Computed values

With DFT (r2SCAN), we obtain for a 2D sheet of monoclinic Cl2NbS2 [#12] (2 layers) a VBM depth below vacuum of 5.78 eV.
Calculations on the (10-10) surface of MgS [P63mc] (3.5 Å film) with DFT (r2SCAN) yield a VBM depth below vacuum of 6.39 eV.